Formula, Symmetry, Theory, Remark, Mixing energy relative to Hf3ZrO and Ti3ZrO in the Pm-3m structure [meV/atom]
HfTi2ZrO, P4/mmm, AM05, doubtful: it includes the strain energy of another functional's geometry, 13.50